transition-state theory on r2SCAN+rVV10 run on clean a-HfO2 surface, Mo(CO)6 adsorbed, at a gas pressure of 10 Pa, in a 1.19 nm² simulation cell (remark: one patch of a glass that a learned potential made) finished: log10 θ_mol,eq (fractional, non-reactive) at 250 °C = -3.2
optB88-vdW//r2SCAN+rVV10 run on tungsten (110) surface with an ordered (2×1) oxygen adlayer in three-fold hollows at half-monolayer coverage, HfCl4 adsorbed on a full inhibitor layer of butanethiol (bound by BuSH → C4H9S* + ½ H2; 5.3 per nm²), less one molecule per cell,, supercell area of 1.70 nm² (remark: not checked against measurements; the adsorbed precursor has a lower state, perhaps behind a barrier; the reference layer relaxed to a lower form) finished: molecular E_ads, negative for exothermic adsorption = -0.66 eV
r2SCAN+rVV10 run on clean (0001) facet of Ru, H2O adsorbed on a full inhibitor layer of benzenethiol (bound by PhSH → C6H5S* + ½ H2; 1.9 per nm²), supercell area of 1.57 nm² (remark: this method missed its lab check on layers' densities and losses) finished: molecular E_ads, negative for exothermic adsorption = -0.39 eV
transition-state theory on rev-vdW-DF2//r2SCAN+rVV10 run on bare TiN(100) surface, reaction Ru(tmm)(CO)3 → Ru(tmm)(CO)2* + CO* (Ru(tmm)(CO)3 = tricarbonyl(trimethylenemethane)ruthenium) at a full inhibitor layer of 1,2-ethanedithiol (bound by ethanedithiol → C2H5S2* + ½ H2; 3.4 per nm²), less one molecule per cell,, at a gas pressure of 10 Pa, in a 1.78 nm² simulation cell (remark: not checked against measurements; from a constrained structure, not a true saddle; its electronic state is in doubt; other bonds change too; the product can fall back, so it assumes a further step that takes 1 s; the reference layer relaxed to a lower form; the top may be a constrained point on the way into the layer; with estimated vibrations) finished: log10 of the net rate per site in s⁻¹ at 150 °C, for this reaction in the absence of competing ones = -19.6, log10 of the net rate per site in s⁻¹ at 250 °C, for this reaction in the absence of competing ones = -18.5, log10 of the net rate per site in s⁻¹ at 350 °C, for this reaction in the absence of competing ones = -17.6
transition-state theory on ωB97M-V//r2SCAN+rVV10 run on OH-terminated amorphous SiO2 (4.1 OH nm⁻²), reaction O-H* + Ru(tmm)(CO)3 → O-Ru(CO)3(tmm·H)* (Ru(tmm)(CO)3 = tricarbonyl(trimethylenemethane)ruthenium) at a full inhibitor layer of (dimethylamino)dimethyl(3,3,3-trifluoropropyl)silane (bound by SiMe2(C2H4CF3)(NMe2) + H* → SiC5H10F3* + C2H7N; 2.1 per nm²), less one molecule per cell,, at a gas pressure of 10 Pa, in a 1.45 nm² simulation cell (remark: not checked against measurements; one patch of a glass that a learned potential made; the slab has a lower form; with estimated vibrations) finished: Arrhenius activation energy referenced to the adsorbed state at 250 °C = 1.34 eV, log10 of the rate constant from the adsorbed state in s⁻¹ at 250 °C = -0.7, common logarithm of the rate coefficient for the reverse process (per second) at 250 °C = -0.6, log10(forward TOF / s⁻¹) at 250 °C, without the back reaction = -8.0
transition-state theory on optB88-vdW//r2SCAN+rVV10 run on clean (111) facet of Cu, reaction [C4H9S]* + Ru(chd)(CO)3 → [C4H9S]Ru(chd)(CO)2* + CO (Ru(chd)(CO)3 = tricarbonyl(1,3-cyclohexadiene)ruthenium) at a full inhibitor layer of butanethiol (bound by BuSH → C4H9S* + ½ H2; 6.1 per nm²), less one molecule per cell,, at a gas pressure of 10 Pa, in a 1.48 nm² simulation cell (remark: not checked against measurements; from a constrained structure, not a true saddle; with estimated vibrations) finished: Arrhenius activation energy referenced to the adsorbed state at 250 °C = 3.16 eV, log10 of the rate constant from the adsorbed state in s⁻¹ at 250 °C = -17.9, lg of the reactive collision probability at the surface at 250 °C = -29.3